compound	symmetry	functional	result
trigonal Au4In3Sb3	P3m1, No. 156	r²SCAN	mass per unit volume 10.27 g/cm^3; energy above the convex hull of competing phases 66 meV/atom; E_coh per atom 2.98 eV atom⁻¹; density of states at the Fermi level 0.33 per eV per atom
Na2RuO3	C2/c	r²SCAN	mass per unit volume 4.88 g/cm^3; energy above the convex hull of competing phases -15 meV/atom; E_coh per atom 4.37 eV atom⁻¹
cubic MgTaIrZn	F-43m, No. 216	r²SCAN	mass per unit volume 12.60 g/cm^3; energy above the convex hull of competing phases 130 meV/atom; E_coh per atom 4.91 eV atom⁻¹
tetragonal CsTa2O5F	P4_12_12, No. 92	r²SCAN	mass per unit volume 6.78 g/cm^3; energy above the convex hull of competing phases -46 meV/atom; E_coh per atom 6.67 eV atom⁻¹
orthorhombic Ba24Zr3RuO31S	Pmm2, No. 25	r²SCAN	mass per unit volume 5.55 g/cm^3; energy above the convex hull of competing phases 81 meV/atom; E_coh per atom 5.55 eV atom⁻¹
monoclinic Cu2Si2O5	P2_1, No. 4	r²SCAN	mass per unit volume 3.17 g/cm^3; E_coh per atom 5.57 eV atom⁻¹
orthorhombic Ba3AlO3NH2	Cmce, No. 64	r²SCAN+rVV10	mass per unit volume 5.42 g/cm^3; energy above the convex hull of competing phases -11 meV/atom; E_coh per atom 5.00 eV atom⁻¹
monoclinic PtTe5	P2/m, No. 10	r²SCAN+rVV10	mass per unit volume 7.91 g/cm^3; energy above the convex hull of competing phases 39 meV/atom; E_coh per atom 3.28 eV atom⁻¹; density of states at the Fermi level 0.27 per eV per atom